According to DD-r²SCANH with spin-orbit coupling, thortveitite-type As$_{2}$Ca$_{2}$O$_{7}$ has a calculated energy gap of 7.78 eV.
At the r²SCAN level, trigonal CdMg$_{5}$S$_{6}$(21$\bar{3}$0) surface [#157] shows a specific surface energy of 0.62 J/m2.
At the PBEsol level, cubic MgPt$_{3}$ [#221] shows a shear modulus of elasticity of 93 GPa and an E of 244 GPa.
According to HSE06, tetragonal InS$_{6}$Sc$_{3}$ [#141] has a calculated energy gap of 1.84 eV.
According to r²SCAN, Mg2V4O9 [C2/c] has a degree of elongation of the equilibrium particle shape of 1.01, a Wulff shape flatness of 1.04, a mean specific surface energy of the Wulff polyhedron of 1.275 J/m2, an E$_{form}$ (5 nm NP) of -2.640 eV per atom and a sphericity of the equilibrium crystal shape of 0.94.
At the HSE06 level, monoclinic Bi$_{32}$Ca$_{15}$GeO$_{64}$ [#12] shows a calculated band gap including spin-orbit coupling of 1.84 eV.
According to r²SCAN, tetragonal ordered ZnSe$_{0.75}$S$_{0.25}$(102) surface [#121] has an ionisation energy of 6.04 eV.
At the GW (G0W0@r²SCAN) level, orthorhombic CaLiN [#62] shows a calculated energy gap of 2.62 eV.